formula  system  method  remark  result
H-covered Ge(111)  reaction SnCl2(g) + H* → SnHCl2* (insertion in a surface bond) at a surface Ge atom, 1.25 nm² cell  transition-state theory on rev-vdW-DF2//r2SCAN+rVV10  not checked against measurements  log10 of the rate of crossing the barrier in s⁻¹ (from the gas at 1 Torr, per free site, 300 °C) -6.3; log10 of the rate of crossing the barrier in s⁻¹ (from the gas at 1 Torr, per free site, 400 °C) -5.1; log10 of the rate of crossing the barrier in s⁻¹ (from the gas at 1 Torr, per free site, 500 °C) -4.3; log10 of the rate constant of crossing the barrier in s⁻¹ (from the adsorbed state, 300 °C) 1.1; log10 of the rate constant of crossing the barrier in s⁻¹ (from the adsorbed state, 400 °C) 2.8; log10 of the rate constant of crossing the barrier in s⁻¹ (from the adsorbed state, 500 °C) 4.0
α-cristobalite SiO2(101) with 4.9 single silanols per nm²  reaction O-Co(C5H5)* + MeOH → O-Co(OMe)* + CpH (co-reactant's ligand exchange; following O-H* + CoCp2 → O-Co(C5H5)* + CpH; the grafted Co is bonded to one O and one OH of the surface), 1.63 nm² cell  transition-state theory on ωB97M-V//r2SCAN+rVV10  r2SCAN+rVV10 missed its lab check on barriers; a spin crossing wasn't calculated; the products lie above the transition state; the reference surface isn't in its lowest form; the reference surface relaxed to a lower form  log10 of the rate of crossing the barrier in s⁻¹ (from the gas at 1 Torr, per free site, 100 °C) -1.9; log10 of the rate of crossing the barrier in s⁻¹ (from the gas at 1 Torr, per free site, 200 °C) -1.4; log10 of the rate of crossing the barrier in s⁻¹ (from the gas at 1 Torr, per free site, 300 °C) -1.0; log10 of the rate of crossing the barrier in s⁻¹ (from the gas at 1 Torr, per free site, 400 °C) -0.7